DFT results

Calculations on a (110) slab of monoclinic Ti₈C₃N₂ in No. 12 (5.1 Å thick layer) with DFT (LDA) yield an electronic density of states near the Fermi level (within about 0.2 eV) of 1.211 states/eV per atom.
With r²SCAN+rVV10, we obtain for P substituting for S (next to 4 Cd) in CdHgSSe in P3m1 (1 in 9) a substitution energy E_sub of 2.58 eV.
Calculations on NbVIr2 in P4/mmm with DFT (LDA) (remark: doubtful: it includes the strain energy of another functional's geometry) yield an E_mix (ref. NbIr and VIr, both P4/mmm) of 17.83 meV atom⁻¹.
Calculations on a (001) slab of orthorhombic Sc₃Hf₄Zr₄ in No. 71 (17.4 Å thick layer) with TASK yield a WF of 2.92 eV.